We ran ωB97M-V//ωB97X-D3(BJ) on the gas-phase dissociative ionization e⁻ + SiF4(NMe3) → SiF4 + NMe3⁺ + 2 e⁻ (remark: not checked against measurements) and found that its 0 K thermochemical threshold energy is 8.26 eV. When dissociative electron attachment to gas-phase HfCl3(OSiH3) yielding HfCl2(OSiH3)⁻ + Cl is calculated with ωB97M-V//ωB97X-D3(BJ) (remark: not checked against measurements), the 0 K thermochemical threshold energy is 4.11 eV. When the gas-phase dissociative electron attachment e⁻ + Al(iPr) → Al⁻ + iPr is calculated with B2GP-PLYP-D3(BJ)//ωB97X-D3(BJ) (remark: not checked against measurements), the 0 K thermochemical threshold energy is 2.21 eV. We ran B2GP-PLYP-D3(BJ)//ωB97X-D3(BJ) on dissociative electron attachment to gas-phase Sn(O)H yielding SnH⁻ + O (remark: not checked against measurements) and found that its 0 K thermochemical threshold energy is 2.34 eV. When the gas-phase dissociative electron attachment e⁻ + Ta(O)H(OiPr)2 → TaH(OiPr)2 + O⁻ is calculated with r²SCAN-D4//ωB97X-D3(BJ) (remark: not checked against measurements; a ground state's spin is unsure), the 0 K thermochemical threshold energy is 7.04 eV. When the gas-phase electron–LaOCl collision process yielding the LaO⁺ fragment ion, a neutral Cl atom and 2 free electrons is calculated with PBE0-D3(BJ)//ωB97X-D3(BJ) (remark: not checked against measurements), the 0 K thermochemical threshold energy is 10.16 eV. We ran CCSD(T)//ωB97X-D3(BJ) on the gas-phase electron–AlHCl2 collision process yielding the AlCl2⁺ fragment ion, a neutral H atom and 2 free electrons (remark: not checked against measurements) and found that its 0 K thermochemical threshold energy is 11.41 eV. We ran PBE0-D3(BJ)//ωB97X-D3(BJ) on the gas-phase dissociative electron attachment e⁻ + Ir(OAc)3 → Ir(OAc)2 + OAc⁻ (remark: not checked against measurements) and found that its 0 K thermochemical threshold energy is 0.24 eV.